First-principles data

DFT (PBEsol) run on WSi2, [3-31] step on the (110) surface, C11b structure, unreconstructed, one layer high, from the vicinal (2 1 -3) surface with terraces 3.4 Å wide (remark: the same calculation in r2SCAN+rVV10 missed its lab check) finished: energy to form one repeat length of step edge = 1364 meV, step energy per unit length = 173.9 meV/Å
r2SCAN with semicore states run on a-InGaZnO (In:Ga:Zn = 4:2:3), Ga atom (bonded to 5 O at 1.83 to 2.17 Å), sample 2, generated by quenching, no defect introduced (remark: such values missed their lab check; a learned potential made the glass) finished: nuclear quadrupole coupling constant C_Q of ⁷¹Ga = 14.9 MHz
r2SCAN+rVV10 run on Mo(110) whose terrace holds 0.9 Cl atoms per nm², etch step *MoCl2 + *Cl → MoCl3(g) (the Mo is an adatom, and takes Cl from the terrace), periodic surface cell, 1.12 nm² in area (remark: not checked against measurements; other bonds change too) finished: reaction energy to the adsorbed products, before desorption = 0.65 eV
PBEsol (partly with r2SCAN force constants) + T-matrix and Boltzmann transport run on MgO in Fm-3m, As on Mg's site, charge +1, no free-carrier scattering, 1e20 defects/cm³ (remark: the same calculation in r2SCAN missed its lab check on dopants that give free carriers) finished: average defect scattering rate of 2 THz phonons from mass contrast alone = 0.56 ns⁻¹, average defect scattering rate of 3 THz phonons from mass contrast alone = 4.5 ns⁻¹, average defect scattering rate of 4 THz phonons from mass contrast alone = 34 ns⁻¹, average defect scattering rate of 6 THz phonons from mass contrast alone = 140 ns⁻¹, average defect scattering rate of 8 THz phonons from mass contrast alone = 30 ns⁻¹, average defect scattering rate of 12 THz phonons from mass contrast alone = 18 ns⁻¹
HISS run on monoclinic HfO2, interstitial N (N_i), total spin moment of 1 μB in the -2 charge state and 0 μB in the -3 charge state (remark: one charge is never the lowest (negative U); the same atoms are lower as another defect; such values missed their lab check) finished: emission linewidth at 0 K for electron capture by the -2 charge state = 0.47 eV
HSE06 on r2SCAN geometries run on indium zinc oxide (amorphous, 1 In per 1 Zn), Zn atom (bonded to 4 O; 2.74 Å from the defect) at interstitial H (charge -1; as a hydroxyl; nearest metals In at 2.6 Å, In at 2.6 Å, Zn at 2.7 Å, In at 2.7 Å and Zn at 2.7 Å) (remark: such values missed their lab check; a learned potential made the glass; the structure isn't a minimum in HSE06; it may ionize in a larger cell; metals trap two of the electrons, and in HSE06 such forms are almost never as stable as charge +1; includes a lasting rearrangement of the glass) finished: C_Q(⁶⁷Zn) = 19.2 MHz
hybrid DFT (HSE06) run on HfZrO4 in Cmmm, Mg on Hf's site, with the pure elements as reservoirs (remark: a hybrid suits this metal reservoir poorly; not checked against measurements) finished: ΔHf (EF = E_VBM + Eg/2) = 4.32 eV, lowest-formation-energy charge state at midgap = -2 e, formation energy (charge +2, Fermi level at VBM) = 6.79 eV, formation energy (charge +1, Fermi level at VBM) = 7.25 eV, formation energy (charge -2, Fermi level at VBM) = 9.64 eV
transition-state theory on HSE06-D3(BJ)//r2SCAN+rVV10 run on amorphous SiO2 with 4.1 OH per nm², reaction O-H* + InCp → O-In* + CpH (InCp = (cyclopentadienyl)indium) at a full inhibitor layer of (dimethylamino)trimethylsilane (bound by SiMe3(NMe2) + H* → SiC3H9* + C2H7N; 2.8 per nm²), 1.45 nm² cell, gas at 10 Pa (remark: not checked against measurements; one patch of a glass that a learned potential made; the slab has a lower form; with estimated vibrations) finished: log10 of the net turnover frequency in s⁻¹ at 150 °C, neglecting competing reactions = -11.6, log10 of the net turnover frequency in s⁻¹ at 250 °C, neglecting competing reactions = -9.2, log10 of the net turnover frequency in s⁻¹ at 350 °C, neglecting competing reactions = -7.5
DFT (r2SCAN) run on amorphous InGaZnO4 of low density (4.75 g/cm³), O atom (bonded to 1 In, 2 Ga and 1 Zn; 2.76 Å from the defect) at an O vacancy holding one H (charge -1; as H on metal; the missing O was bonded to 1 In, 1 Ga and 2 Zn; nearest metals Zn at 1.7 Å, Ga at 2.0 Å, Zn at 2.3 Å, In at 2.5 Å and Zn at 3.2 Å) (remark: such values missed their lab check; a learned potential made the glass; it may ionize in a larger cell; metals trap two of the electrons, and in HSE06 such forms are almost never as stable as charge +1; the sign means little, as η is near 1) finished: electric quadrupole coupling constant C_Q of the O-17 nucleus = -2.30 MHz, η (EFG) = 0.99
r2SCAN-D4/SMD//B3LYP-D4 run on process H2O2 + GeH3(GeH3) → H2O + GeH2(OH)(GeH3) in the aqueous phase, 1 mol dm⁻³ in pure water, undissociated forms, no explicit solvent (remark: checked against only a few measurements) finished: ΔG at 25 °C = -349.3 kJ/mol
r2SCAN+rVV10 with HSE06 band edges + a hydrogenic model with r2SCAN's band mass run on molybdenite (MoS2) in P63/mmc, Sb atom occupying a S lattice site (SbS), growth conditions chosen to minimise the dopant's formation energy, chemical potentials of -0.04 eV (Sb) and -1.44 eV (S) referenced to the elements (remark: not converged with the cell's size; not checked against measurements) finished: formation energy (charge 0, Fermi level at VBM) = 1.32 eV
r2SCAN+rVV10 run on a free-standing (001) film of 6 cation layers cut from θ (C2/m) Al2O3, indexed on a 11.8 × 2.9 × 5.6 Å cell, 2×1 cell, with 1 × (O added as a peroxide) on each face per 34 Å² cell (remark: the same calculation in HSE06 missed its lab check; the k-mesh can miss a band edge) finished: ionisation energy I from bulk Ev (mean of top and bottom faces) = 7.60 eV